Simulation summary

Within r²SCAN with HSE06 band edges, Na at the Hf position (Na_Hf) in monoclinic hafnium(IV) oxide (P2₁/c, No. 14) (growth conditions giving the lowest defect formation energy) is found to have a defect formation energy at mid-gap of 0.46 eV. Within r²SCAN with HSE06 band edges, Ta at the Zr position (Ta_Zr) in monoclinic zirconium(IV) oxide (P2₁/c, No. 14) (growth conditions giving the lowest defect formation energy) is found to have a defect formation energy at mid-gap of -1.31 eV.